We ran r2SCAN+rVV10 on an isolated (0001)-oriented La₂O₃ film with 4 cation layers, taken from the hexagonal P-3m1 structure (indexed on a 3.9 × 3.9 × 6.1 Å cell, 2×2 supercell, 1 O per face each replaced by 2 Cl, per 53 Å² cell) (remark: not checked against measurements; the film left that phase as it relaxed, and what it became depends on the search) and found that its excess energy normalised to surface area, averaged over both sides, taking the crystal and free HCl and H₂O at 0 K as zero is 0.152 J/m^2, its energy relative to the bulk hexagonal (P-3m1) phase and free HCl and H2O at 0 K is 63.5 meV per cation, its substitution energy per O replaced with 2 Cl, relative to the clean slab, with HCl as reactant and H₂O as by-product (negative if exothermic) is -2.738 eV and its absolute electrostatic potential energy difference between the vacuum regions on either side of the slab is 0.00 eV.
When a free-standing (101) film of 8 cation layers cut from polar orthorhombic (Pca21) Hf0.5Zr0.5O2 (polar axis c, Hf and Zr in alternate planes, with 1 × (O added as a peroxide) on each face per 37 Å² cell) is calculated with r2SCAN on r2SCAN+rVV10 geometries (remark: not checked against measurements; includes the effect of the field from its faces' net charge; it may have no barrier to the lower form; only metastable), the surface excess energy per unit area relative to the parent crystal and gaseous O₂ at 0 K, averaged over both sides is 1.823 J/m^2 and the E_form from bulk monoclinic P21/c and free molecular O₂ at 0 K is 578.1 meV per cation.